DFT results

Crystal, Symmetry, Case, Theory, Lowest zone-centre optic mode frequency (negative when imaginary) [1/cm]
Ca2DyO3, P-3m1, -, MACE-MPA-0 (machine-learned potential), 104.4
γ-TiCu, P4/nmm, +3% biaxial strain in the (110) plane, DFT (LDA), 162.1